monoclinic HfO2 (space group P21/c), N on O's site next to Nb on Hf's site by HSE06 → metastable transition level above valence band (+3/+2) 1.48 eV, metastable transition level below conduction band (+3/+2) 4.21 eV, metastable transition level above valence band (+2/+1) 1.38 eV, metastable transition level below conduction band (+2/+1) 4.30 eV, metastable transition level above valence band (+1/0) 1.17 eV, metastable transition level below conduction band (+1/0) 4.52 eV